Relaxed structures from a DFT study of COOH adsorbed on Mo(321) precovered with 1.2 C6H6 per nm²

They can include metastable forms and reference structures, such as a clean host or a free molecule. Learned potentials proposed many of the starting structures, and made any amorphous part.

A slab (C13H13Mo99O2), relaxed in rev-vdW-DF2 with the first 45 atoms held:
127
Lattice="13.6343 0 0 -5.9991 12.2436 0 0 0 25" pbc="T T F"
Mo 0 0 6
Mo 2.363 1.36 6
Mo 4.727 2.721 6
Mo 7.09 4.081 6
Mo 9.453 5.442 6
Mo -1.818 6.802 6
Mo 0.545 8.162 6
Mo 2.909 9.523 6
Mo 5.272 10.883 6
Mo 9.271 0.291 6.841
Mo 11.635 1.652 6.841
Mo 0.364 3.012 6.841
Mo 2.727 4.373 6.841
Mo 5.09 5.733 6.841
Mo 7.453 7.093 6.841
Mo -3.818 8.454 6.841
Mo -1.454 9.814 6.841
Mo 0.909 11.175 6.841
Mo 4.908 0.583 7.683
Mo 7.272 1.943 7.683
Mo 9.635 3.304 7.683
Mo -1.636 4.664 7.683
Mo 0.727 6.025 7.683
Mo 3.09 7.385 7.683
Mo 5.454 8.745 7.683
Mo 7.817 10.106 7.683
Mo -3.454 11.466 7.683
Mo 0.545 0.875 8.525
Mo 2.909 2.235 8.525
Mo 5.272 3.595 8.525
Mo 7.635 4.956 8.525
Mo 9.998 6.316 8.525
Mo -1.272 7.677 8.525
Mo 1.091 9.037 8.525
Mo 3.454 10.397 8.525
Mo 5.817 11.758 8.525
Mo 9.817 1.166 9.366
Mo 12.18 2.526 9.366
Mo 0.909 3.887 9.366
Mo 3.272 5.247 9.366
Mo 5.636 6.608 9.366
Mo 7.999 7.968 9.366
Mo -3.272 9.328 9.366
Mo -0.909 10.689 9.366
Mo 1.454 12.049 9.366
Mo 3.092 0.115 10.216
Mo 5.456 1.475 10.222
Mo 7.824 2.835 10.214
Mo 10.183 4.192 10.219
Mo -1.089 5.558 10.219
Mo 1.283 6.913 10.22
Mo 3.643 8.283 10.212
Mo 6.005 9.629 10.213
Mo -5.272 11.001 10.214
Mo 12.367 0.396 11.009
Mo 3.475 3.125 11.041
Mo 5.838 4.491 11.044
Mo 1.108 1.778 11.075
Mo 8.201 5.858 11.087
Mo -3.064 7.225 11.067
Mo -0.701 8.582 11.071
Mo 1.673 9.944 11.059
Mo 4.015 11.309 11.09
Mo 8.007 0.713 11.878
Mo 10.377 2.061 11.916
Mo -0.904 3.429 11.914
Mo 1.461 4.773 11.877
Mo 3.838 6.119 11.866
Mo 6.206 7.506 11.926
Mo 8.569 8.884 11.905
Mo -2.715 10.243 11.898
Mo -0.342 11.568 11.881
Mo 6.03 2.347 12.733
Mo 4.2 9.149 12.732
Mo 3.656 1.008 12.757
Mo 8.363 3.724 12.788
Mo 10.752 5.051 12.794
Mo -0.497 6.423 12.777
Mo 1.833 7.774 12.75
Mo 6.56 10.519 12.779
Mo -4.721 11.881 12.778
Mo -0.234 9.395 13.443
Mo 12.905 1.266 13.52
Mo 1.617 2.64 13.475
Mo 4.001 4.044 13.543
Mo 8.739 6.702 13.48
Mo -2.576 8.038 13.489
Mo 4.544 12.165 13.538
Mo 6.344 5.29 13.643
Mo 2.162 10.793 13.612
Mo 6.109 0.164 14.245
Mo 4.311 7.125 14.233
Mo 6.787 8.319 14.249
Mo -4.529 9.699 14.234
Mo -2.197 11.062 14.221
Mo 8.545 1.585 14.296
Mo 10.846 2.966 14.294
Mo -0.279 4.275 14.283
Mo 2.018 5.556 14.316
C -0.587 2.02 15.493
C 5.188 4.321 15.65
C 3.763 11.132 15.635
H 4.668 10.518 15.68
C 2.506 10.449 15.818
O -1.271 3.12 15.868
H 5.47 3.288 15.865
C 3.747 4.64 15.852
C 6.22 5.317 15.875
C 9.875 0.291 16.005
H 2.489 9.38 16.03
C 1.325 11.228 16.016
C 5.807 6.704 16.096
C 7.406 0.435 16.242
H 0.52 0.679 16.207
C 3.409 6.036 16.22
H 10.853 0.65 16.334
H 7.19 4.991 16.261
C 8.719 1.03 16.429
H 3.191 3.852 16.373
H 0.442 10.694 16.377
C 4.451 7.004 16.452
H 6.59 7.399 16.469
O 0.039 1.461 16.559
H 6.584 0.899 16.802
H 2.463 6.211 16.759
H 4.215 7.953 16.941
H 8.839 1.89 17.091

A slab (C13H13Mo99O2), relaxed in rev-vdW-DF2 with the first 45 atoms held:
127
Lattice="13.6343 0 0 -5.9991 12.2436 0 0 0 25" pbc="T T F"
Mo 0 0 6
Mo 2.363 1.36 6
Mo 4.727 2.721 6
Mo 7.09 4.081 6
Mo 9.453 5.442 6
Mo -1.818 6.802 6
Mo 0.545 8.162 6
Mo 2.909 9.523 6
Mo 5.272 10.883 6
Mo 9.271 0.291 6.841
Mo 11.635 1.652 6.841
Mo 0.364 3.012 6.841
Mo 2.727 4.373 6.841
Mo 5.09 5.733 6.841
Mo 7.453 7.093 6.841
Mo -3.818 8.454 6.841
Mo -1.454 9.814 6.841
Mo 0.909 11.175 6.841
Mo 4.908 0.583 7.683
Mo 7.272 1.943 7.683
Mo 9.635 3.304 7.683
Mo -1.636 4.664 7.683
Mo 0.727 6.025 7.683
Mo 3.09 7.385 7.683
Mo 5.454 8.745 7.683
Mo 7.817 10.106 7.683
Mo -3.454 11.466 7.683
Mo 0.545 0.875 8.525
Mo 2.909 2.235 8.525
Mo 5.272 3.595 8.525
Mo 7.635 4.956 8.525
Mo 9.998 6.316 8.525
Mo -1.272 7.677 8.525
Mo 1.091 9.037 8.525
Mo 3.454 10.397 8.525
Mo 5.817 11.758 8.525
Mo 9.817 1.166 9.366
Mo 12.18 2.526 9.366
Mo 0.909 3.887 9.366
Mo 3.272 5.247 9.366
Mo 5.636 6.608 9.366
Mo 7.999 7.968 9.366
Mo -3.272 9.328 9.366
Mo -0.909 10.689 9.366
Mo 1.454 12.049 9.366
Mo 3.094 0.115 10.222
Mo 5.453 1.472 10.224
Mo 7.816 2.838 10.224
Mo 10.18 4.198 10.214
Mo -1.088 5.547 10.204
Mo 1.275 6.917 10.216
Mo 3.64 8.269 10.215
Mo 6.003 9.64 10.21
Mo -5.267 10.994 10.223
Mo 12.388 0.415 11.037
Mo 1.115 1.773 11.045
Mo 5.833 4.491 11.04
Mo 8.194 5.854 11.041
Mo -0.709 8.56 11
Mo 3.465 3.137 11.094
Mo -3.078 7.216 11.091
Mo 1.658 9.94 11.073
Mo 4.033 11.298 11.07
Mo 8.017 0.714 11.892
Mo 10.372 2.054 11.879
Mo -0.89 3.412 11.866
Mo 1.46 4.792 11.928
Mo 3.824 6.137 11.883
Mo 6.197 7.492 11.873
Mo 8.553 8.866 11.925
Mo -2.697 10.215 11.899
Mo -0.347 11.597 11.917
Mo 8.395 3.688 12.748
Mo 3.633 0.976 12.802
Mo 6.025 2.375 12.771
Mo 10.717 5.066 12.761
Mo -0.532 6.464 12.764
Mo 1.859 7.777 12.799
Mo 4.198 9.138 12.766
Mo 6.568 10.553 12.768
Mo -4.678 11.854 12.758
Mo 12.906 1.346 13.527
Mo 3.992 4.007 13.462
Mo 6.361 5.421 13.539
Mo -2.551 8.075 13.475
Mo -0.18 9.425 13.519
Mo 2.165 10.773 13.494
Mo 4.506 12.146 13.464
Mo 1.608 2.563 13.638
Mo 8.697 6.645 13.629
Mo 8.559 1.52 14.232
Mo -0.444 4.402 14.241
Mo 6.245 0.183 14.252
Mo 10.924 2.849 14.303
Mo 2.054 5.599 14.264
Mo 4.39 6.94 14.327
Mo 6.653 8.501 14.25
Mo -4.49 9.688 14.253
Mo -2.225 11.069 14.313
C -0.129 10.138 15.519
C 0.446 1.57 15.644
C 7.556 5.684 15.646
C 12.641 1.884 15.843
H 0.733 0.536 15.85
C 1.475 2.568 15.867
H 7.845 4.653 15.863
C 6.115 5.997 15.851
C 8.581 6.689 15.859
O -0.713 11.297 15.876
C 1.06 3.953 16.095
C 8.163 8.073 16.099
C -1.336 3.279 16.211
H 9.556 6.366 16.239
C 5.772 7.391 16.224
H 2.446 2.24 16.25
H 0.797 8.683 16.252
H 12.083 1.091 16.352
H 5.562 5.203 16.364
C -0.296 4.248 16.455
H 1.843 4.649 16.465
C 6.809 8.362 16.467
H 8.945 8.768 16.471
O 0.376 9.5 16.598
H 11.349 3.452 16.747
H 4.822 7.564 16.758
H -0.541 5.201 16.929
H 6.561 9.315 16.939

A slab (C13H13Mo99O2), relaxed in rev-vdW-DF2 with the first 45 atoms held:
127
Lattice="13.6343 0 0 -5.9991 12.2436 0 0 0 25" pbc="T T F"
Mo 0 0 6
Mo 2.363 1.36 6
Mo 4.727 2.721 6
Mo 7.09 4.081 6
Mo 9.453 5.442 6
Mo -1.818 6.802 6
Mo 0.545 8.162 6
Mo 2.909 9.523 6
Mo 5.272 10.883 6
Mo 9.271 0.291 6.841
Mo 11.635 1.652 6.841
Mo 0.364 3.012 6.841
Mo 2.727 4.373 6.841
Mo 5.09 5.733 6.841
Mo 7.453 7.093 6.841
Mo -3.818 8.454 6.841
Mo -1.454 9.814 6.841
Mo 0.909 11.175 6.841
Mo 4.908 0.583 7.683
Mo 7.272 1.943 7.683
Mo 9.635 3.304 7.683
Mo -1.636 4.664 7.683
Mo 0.727 6.025 7.683
Mo 3.09 7.385 7.683
Mo 5.454 8.745 7.683
Mo 7.817 10.106 7.683
Mo -3.454 11.466 7.683
Mo 0.545 0.875 8.525
Mo 2.909 2.235 8.525
Mo 5.272 3.595 8.525
Mo 7.635 4.956 8.525
Mo 9.998 6.316 8.525
Mo -1.272 7.677 8.525
Mo 1.091 9.037 8.525
Mo 3.454 10.397 8.525
Mo 5.817 11.758 8.525
Mo 9.817 1.166 9.366
Mo 12.18 2.526 9.366
Mo 0.909 3.887 9.366
Mo 3.272 5.247 9.366
Mo 5.636 6.608 9.366
Mo 7.999 7.968 9.366
Mo -3.272 9.328 9.366
Mo -0.909 10.689 9.366
Mo 1.454 12.049 9.366
Mo 3.092 0.114 10.214
Mo 5.455 1.474 10.213
Mo 7.826 2.828 10.219
Mo 10.189 4.19 10.226
Mo -1.09 5.562 10.218
Mo 1.275 6.92 10.223
Mo 3.635 8.284 10.224
Mo 6.007 9.626 10.21
Mo -5.266 11.002 10.202
Mo 12.372 0.396 11.003
Mo 8.215 5.848 11.04
Mo -3.07 7.218 11.046
Mo 1.112 1.782 11.069
Mo 3.484 3.139 11.069
Mo 5.849 4.497 11.072
Mo -0.719 8.584 11.097
Mo 1.658 9.945 11.062
Mo 4.007 11.299 11.083
Mo 8.002 0.713 11.879
Mo 10.377 2.05 11.908
Mo -0.89 3.431 11.915
Mo 1.483 4.801 11.901
Mo 3.838 6.15 11.902
Mo 6.192 7.49 11.871
Mo 8.56 8.851 11.869
Mo -2.727 10.233 11.924
Mo -0.345 11.581 11.893
Mo 4.214 9.124 12.735
Mo 6.549 10.509 12.742
Mo 3.668 0.981 12.783
Mo 6.036 2.351 12.774
Mo 8.39 3.73 12.772
Mo 10.755 5.044 12.764
Mo -0.545 6.448 12.783
Mo 1.824 7.792 12.771
Mo -4.718 11.898 12.772
Mo -0.206 9.43 13.447
Mo 12.911 1.26 13.524
Mo 1.641 2.622 13.492
Mo 3.968 3.947 13.491
Mo 6.324 5.339 13.464
Mo 8.715 6.779 13.532
Mo 4.555 12.151 13.527
Mo -2.587 8.018 13.641
Mo 2.171 10.797 13.599
Mo 1.994 5.602 14.229
Mo 4.404 6.969 14.22
Mo 6.126 0.201 14.282
Mo 8.559 1.591 14.3
Mo 10.86 2.957 14.279
Mo -0.28 4.273 14.261
Mo 6.742 8.273 14.3
Mo -4.626 9.846 14.261
Mo -2.172 11.061 14.257
C -0.596 2.039 15.487
C 9.897 7.003 15.649
H 4.694 10.492 15.647
C 3.793 11.114 15.607
C 8.454 7.307 15.843
C 2.535 10.429 15.797
O -1.274 3.145 15.86
H 10.186 5.971 15.861
C -2.713 8.004 15.876
C 9.911 0.268 15.992
H 2.526 9.36 16.014
C 1.363 11.212 16.015
C -3.134 9.383 16.123
H 0.497 0.691 16.19
H -1.739 7.676 16.248
C 8.103 8.703 16.211
C 7.445 0.415 16.253
H 10.893 0.622 16.314
C 8.762 1.011 16.423
H 7.903 6.512 16.357
H 0.477 10.678 16.371
C -4.493 9.67 16.474
H -2.36 10.079 16.505
O 0 1.455 16.56
H 6.629 0.881 16.823
H 7.156 8.864 16.754
H -4.736 10.599 16.994
H 8.888 1.866 17.089

A slab (C13H13Mo99O2), relaxed in rev-vdW-DF2 with the first 45 atoms held:
127
Lattice="13.6343 0 0 -5.9991 12.2436 0 0 0 25" pbc="T T F"
Mo 0 0 6
Mo 2.363 1.36 6
Mo 4.727 2.721 6
Mo 7.09 4.081 6
Mo 9.453 5.442 6
Mo -1.818 6.802 6
Mo 0.545 8.162 6
Mo 2.909 9.523 6
Mo 5.272 10.883 6
Mo 9.271 0.291 6.841
Mo 11.635 1.652 6.841
Mo 0.364 3.012 6.841
Mo 2.727 4.373 6.841
Mo 5.09 5.733 6.841
Mo 7.453 7.093 6.841
Mo -3.818 8.454 6.841
Mo -1.454 9.814 6.841
Mo 0.909 11.175 6.841
Mo 4.908 0.583 7.683
Mo 7.272 1.943 7.683
Mo 9.635 3.304 7.683
Mo -1.636 4.664 7.683
Mo 0.727 6.025 7.683
Mo 3.09 7.385 7.683
Mo 5.454 8.745 7.683
Mo 7.817 10.106 7.683
Mo -3.454 11.466 7.683
Mo 0.545 0.875 8.525
Mo 2.909 2.235 8.525
Mo 5.272 3.595 8.525
Mo 7.635 4.956 8.525
Mo 9.998 6.316 8.525
Mo -1.272 7.677 8.525
Mo 1.091 9.037 8.525
Mo 3.454 10.397 8.525
Mo 5.817 11.758 8.525
Mo 9.817 1.166 9.366
Mo 12.18 2.526 9.366
Mo 0.909 3.887 9.366
Mo 3.272 5.247 9.366
Mo 5.636 6.608 9.366
Mo 7.999 7.968 9.366
Mo -3.272 9.328 9.366
Mo -0.909 10.689 9.366
Mo 1.454 12.049 9.366
Mo 3.103 0.114 10.227
Mo 5.462 1.473 10.22
Mo 7.821 2.835 10.21
Mo 10.182 4.199 10.218
Mo -1.081 5.541 10.214
Mo 1.282 6.917 10.208
Mo 3.637 8.275 10.225
Mo 5.997 9.646 10.213
Mo -5.269 10.999 10.212
Mo 1.118 1.769 11.042
Mo 3.477 3.129 11.038
Mo -0.693 8.558 11.009
Mo 4.015 11.296 11.046
Mo 12.37 0.424 11.086
Mo 5.833 4.497 11.086
Mo 8.209 5.862 11.067
Mo -3.065 7.22 11.071
Mo 1.656 9.937 11.055
Mo 8.019 0.686 11.876
Mo 10.369 2.073 11.929
Mo -0.896 3.419 11.877
Mo 1.48 4.771 11.875
Mo 3.834 6.143 11.927
Mo 6.207 7.523 11.903
Mo 8.559 8.881 11.894
Mo -2.707 10.208 11.896
Mo -0.353 11.572 11.923
Mo -4.709 11.898 12.746
Mo 3.687 0.963 12.754
Mo 5.997 2.344 12.778
Mo 8.372 3.715 12.782
Mo 10.781 5.056 12.791
Mo -0.524 6.43 12.757
Mo 1.842 7.84 12.773
Mo 4.208 9.141 12.758
Mo 6.54 10.526 12.771
Mo 12.905 1.292 13.458
Mo 1.649 2.696 13.541
Mo 6.374 5.342 13.49
Mo 8.695 6.678 13.483
Mo -2.597 8.034 13.456
Mo -0.19 9.436 13.509
Mo 3.996 3.923 13.626
Mo 2.206 10.887 13.579
Mo 4.543 12.111 13.617
Mo 4.422 6.96 14.245
Mo 6.744 8.336 14.228
Mo -4.566 9.694 14.22
Mo 8.465 1.675 14.264
Mo 10.99 2.905 14.259
Mo -0.309 4.229 14.322
Mo 1.942 5.785 14.253
Mo -2.327 11.061 14.274
Mo 6.242 0.074 14.373
C -0.643 9.877 15.518
C 2.856 2.968 15.643
C 3.495 11.18 15.664
C 4.503 12.207 15.848
H 3.146 1.938 15.868
C 1.415 3.277 15.853
C 3.881 3.974 15.857
H 3.811 10.156 15.876
O -0.881 11.145 15.893
C 2.058 11.464 15.908
C 10.051 1.344 16.059
C 3.459 5.357 16.094
H 4.853 3.652 16.244
C 1.068 4.667 16.232
H -0.548 8.141 16.214
H 5.486 11.911 16.224
C 7.692 0.601 16.292
H 10.825 2.063 16.416
H 0.865 2.48 16.367
H 1.542 10.661 16.442
C 8.702 1.602 16.479
C 2.105 5.642 16.468
H 4.24 6.054 16.467
O -0.674 9.042 16.585
H 6.753 0.749 16.843
H 0.125 4.83 16.779
H 8.447 2.558 16.942
H 1.863 6.589 16.958
